Simulation summary

Calculations on Al3GaN2P2 (space group Cmm2, orthorhombic) with N12 yield a mean density of states in a window of roughly ±0.4 eV centred on EF of 0.138 states/eV per atom.